Calculated properties

Compound & Symmetry & Case & Method & Remark & Result \\
\hline
fluorinated (-111) face of monoclinic-phase HfO2 carrying 18.3 fluorine atoms per square nanometer & - & C atom (bonded to 3 H and Si; one of 2 alike) of intact adsorbed SiMe2(NMe2)2, adsorbed at a surface density of 0.76 × 10¹⁴ per cm² & r2SCAN+rVV10 & the surface is metastable, as it has a lower form; a bond of the surface opens & interatomic distance between bonded C and H atoms 1.09 angstrom; interatomic distance between bonded C and Si atoms 1.85 angstrom; vertical position with respect to the top non-H surface atom prior to adsorption 3.5 angstrom \\
atomic Cl adsorbed on α-cristobalite SiO2(101) with 2.4 OSiMe3 and 2.4 OH per nm² & - & adsorbate surface density 0.61 × 10¹⁸ m⁻² & r2SCAN+rVV10 & one of several forms of this termination; at best metastable, as a reacted form is lower in r2SCAN+rVV10 & deformation energy of the substrate 0.44 eV; adsorbate-surface interaction energy E_int at the adsorbed geometry -1.08 eV; change in nonlocal dispersion energy on adsorption -0.16 eV; change in zero-point vibrational energy on adsorption 0.02 eV; highest harmonic vibrational frequency of the adsorbate 167 cm-1 \\
InGaZnO4 & P2/m & Se on O's site, Ga and Zn ordered in rows, charge +3, spin 1/2, on the O site with 1 Ga and 3 In at a mean 2.15 Å, about C1 symmetry, nucleus: Se with 1 O at 1.84 Å, 2 In at 2.50 to 2.89 Å and 1 Ga at 2.63 Å, part of the defect and with the most spin & r2SCAN on HSE06 geometries & this charge is never the stable one & integrated spin magnetization in the atom's Voronoi volume 0.444 electrons \\
aqueous [Al(C2H3O2)3(H2O)3] complex & - & octahedral, singlet, ligand bound by 3 carboxyl O; ligand, in any protonation state: acetate & B3LYP-D4/C-PCM with no outer waters & - & O–H bond length for the most positively charged H 0.971 angstrom; zero-point energy 605.1 kJ mol⁻¹; number of atoms coordinated to Al 6 \\
Nb & Im-3m & Hf on Nb's site at the coherent twin boundary on (112), after a lateral shift from the ideal structure & PBEsol on r2SCAN geometries & not checked against measurements & E_seg at the site nearest the fault plane, negative for binding -0.136 eV \\
amorphous In-Zn oxide (In:Zn = 1:1) & - & O atom (bonded to 4 Zn; 3.99 Å from the defect) at interstitial H (charge -1; as a hydroxyl; nearest metals Zn at 2.4 Å, Zn at 2.6 Å, Zn at 2.7 Å, Zn at 2.7 Å and Zn at 2.9 Å) & HSE06 on r2SCAN geometries & such values missed their lab check; a learned potential made the glass; it may ionize in a larger cell; metals trap two of the electrons, and in HSE06 such forms are almost never as stable as charge +1; includes a lasting rearrangement of the glass & C_Q (e²qQ/h) of ¹⁷O 1.09 MHz \\
bare NiSi(010), in the setting Pnma, whose b is the shortest axis & - & Si atom (in CH3Cl2Si; bonded to C and 2 Cl, and to Si of the surface) of reacted SiMeCl3 (split into CH3Cl2Si (on Ni and Si) and Cl (on Si)), coverage 0.89 per nm² & PBEsol ΔSCF on r2SCAN+rVV10 geometries & its lab check passed, but had no case like this; the thin slab distorts; the surface is metastable, as it has a lower form; other products may be lower & Si 2p3/2 XPS peak position on a Fermi-referenced binding-energy scale calibrated with one measured line 101.32 eV; Si 2p3/2 binding energy shift relative to the substrate peak 1.55 eV \\
the gas-phase dissociative ionization e⁻ + Hf(NH2)2 → Hf(NH2) + NH2⁺ + 2 e⁻ & - & - & B2GP-PLYP-D3(BJ)//ωB97X-D3(BJ) & not checked against measurements; the spin-orbit correction may lower a closed shell slightly too much & reaction threshold energy from thermochemistry at 0 K 15.56 eV \\
SiCl4 adsorbed on GaN(0001), with NH2 on three in four of the top Ga atoms and NH3 on the rest & - & coverage 0.95 per nm², intact & r2SCAN+rVV10 & the slab has an unscreened polarization field; at best metastable, as a reacted form is lower in r2SCAN+rVV10 & Q_Bader(adsorbate), net 0.00 e; adsorption-induced vacuum level shift -0.07 eV \\
ruthenium solute at the Σ9 (114)[1-10] coincidence-site-lattice symmetric tilt boundary in bcc molybdenum & - & areal solute density 1/0.84 nm⁻² & DFT-r2SCAN & not checked against measurements & solute segregation energy at the fracture surface, lowest-energy site of both surfaces, relative to a substitutional site in bulk Mo (negative means attraction to the surface) -1.00 eV \\
gaseous BeCl2 & - & name: beryllium dichloride & r2SCAN-D4//ωB97X-D3(BJ) & not checked against measurements & vertical ionization potential 11.66 eV; adiabatic ionization energy (AIE) 11.67 eV; adiabatic electron affinity (AEA) 0.41 eV; vertical electron detachment energy of the anion 1.42 eV \\
reaction Ti(N(CH3)2)3Cp(g) + Al(CH3)3(g) → TiAl(s) + 15/4 C2H4(g) + 3 HCN(g) + 7/2 CH4(g) & - & - & r2SCAN+rVV10//rev-vdW-DF2 & this method missed its lab check, putting depositions too far uphill & ΔE_rxn (electronic) 6.81 eV; reaction free energy ΔG(T = 200 °C, pi = 1 bar for each gas) 0.55 eV; reaction free energy ΔG(T = 300 °C, pi = 1 bar for each gas) -0.63 eV; reaction free energy ΔG(T = 400 °C, pi = 1 bar for each gas) -1.79 eV \\
the gas-phase reaction SeMeF → SeMe + F & - & - & PBE0-D3(BJ) & - & reaction enthalpy for bond cleavage at 298 K 329.5 kJ mol⁻¹; reaction entropy at 298 K and 1 bar 121 J/(mol K) \\
antipolar Pbca phase of ZrO2 with Ca substituted on 3.12% of the cation sites and 1.56% of the O sites vacant for charge compensation & - & film constrained in plane to the (111) net of the polar phase, biaxially strained by +2%, own lowest-energy orientation, alloy modeled by one Zr31CaO63 SQS & HSE06 on r2SCAN+rVV10 geometries & not checked against measurements & calculated E_gap (counting any defect levels) 5.20 eV \\
isolated Al adatom on NH-terminated TiN(111) (1 ML NH on the sites of the next N layer) & - & - & RPBE & the same calculation in r2SCAN+rVV10 missed its lab check on metal adatoms; an idealized termination & atomic adsorption energy with respect to the isolated atom (negative means binding) -2.830 eV \\
bare (100) face of copper & - & aniline adsorbed, 1.01 nm² supercell, gas pressure 10 Pa & transition-state theory on optB88-vdW//r2SCAN+rVV10 & not checked against measurements & log10 of the equilibrium site occupancy (fraction of sites) by the intact molecule at 250 °C, neglecting reactions -5.1 \\
single Pd adatom on monolayer h-BN & - & unreacted adsorbed state & rev-vdW-DF2 & the same calculation in r2SCAN+rVV10 missed its lab check & Eb = E_slab + E_atom − E_slab+atom 1.13 eV \\
aqueous cleavage of the Ge-O bond of Ge(OH)2F-OSiH3 (a cluster model of SiGe's oxide) by H2O2 (keeping its O-O bond) & - & with 3 extra explicit water molecules and 1 M etchant, via an associative route & LC-ωPBE-D3(BJ)/SMD//B3LYP-D4 & this method missed its lab check; the change with temperature is unreliable & log10(k_Eyring/s⁻¹) per bond at 80 °C with 1 mol/L etchant 2.6 \\
LiSr2Ge3 & Fddd & structure optimized with r2SCAN, axes chosen so that c > b > a & HSE06 + Boltzmann transport with a constant mean free path & the same calculation in r2SCAN missed its lab check; its Fermi surface is small, so slight doping could change this greatly; so anisotropic that a polycrystal's value can lie far from the mean & nH(295 K) from the magnitude of the mean Hall coefficient 0.442 ×10²² cm⁻³; μ_Hall/ℓ (T = 295 K, MFP ℓ in nm) 0.880 cm² V⁻¹ s⁻¹ \\
elementary step ScBr3* + AlH2* → AlH2Br* + ScBr2* on Al/Sc-terminated Al3Sc(111) & - & - & harmonic transition-state theory on optB88-vdW//rev-vdW-DF2 & the same calculation in rev-vdW-DF2 missed its lab check on barriers & log10(kf/s⁻¹) at 200 °C, per site at unit coverages -3.6; log10(kf/s⁻¹) at 300 °C, per site at unit coverages -0.8; log10(kf/s⁻¹) at 400 °C, per site at unit coverages 1.2; lg(k_rev/s⁻¹) at 300 °C, site-normalised, unit coverages 8.8 \\
amorphous carbon-doped silicon oxide (SiCOH) with a methyl/Si molar ratio of one third (represented by Si30C10O55H30) & - & reaction Si-CH3 + HF → Si-F + CH4 of one molecule with one Si-CH3 bond, minimum from a search over such bonds & rev-vdW-DF2 on r2SCAN+rVV10 geometries & the same calculation in r2SCAN+rVV10 missed its lab check on reaction energies; the glass is a bond-switching model & energy of reaction (referenced to the free gas and pristine glass, with the byproduct desorbed to the gas phase, negative when favorable) -1.50 eV \\
the aqueous oxidation of the Si-Si bond of SiH2(OH)-SiH3 (a cluster model of silicon) by HO2⁻ & - & 3 further explicit waters, etchant at 1 mol/L, multistep oxidation & ωB97M-V/SMD//B3LYP-D4 & this method missed its lab check & Gibbs energy of activation at 25 °C taken as the largest increase from the reactants or any preceding minimum 27.7 kJ mol⁻¹; log10(k_Eyring/s⁻¹) per bond at 25 °C with 1 mol/L etchant 7.9; base-10 logarithm of the second-order rate constant per bond in L/(mol·s) from the Eyring equation at 25 °C and infinite dilution 9.6 \\
Pca2_1 ZrO2 (111) slab in vacuum (5 cation layers) & - & polar axis [001], F-substituted surfaces, 4 O per 46 Å² on each face exchanged for 2 F apiece & r2SCAN+rVV10 & not checked against measurements & mean bond length of F bound to 1 cation (at the polarization's positive face) 1.89 Å; mean Bader charge of F bound to 1 cation (at the polarization's positive face) -0.65 e; average metal–fluorine bond distance for F bonded to 2 cations at the positively poled surface 2.16 angstrom; mean net Bader charge of F coordinated to 2 metal atoms at the positive polar face -0.74 e; average metal–fluorine bond distance for F bonded to 3 cations at the positively poled surface 2.24 angstrom; mean net Bader charge of F coordinated to 3 metal atoms at the positive polar face -0.79 e \\
VP4 & C2/c & - & rev-vdW-DF2 & - & volume 15.8 Å³/atom \\